{"compound": "Sc2WB6", "space_group": "P6/mmm", "method": "DFT (LDA)", "electronic DOS in a window of about ±0.2 eV centered on the Fermi energy [states/eV per atom]": 0.109}
{"compound": "GaSbSn", "space_group": "P-3m1", "system": "+1.5% [1-100] uniaxial strain", "method": "LAK", "electronic DOS in a window of about ±0.2 eV centered on the Fermi energy [states/eV per atom]": 0.015}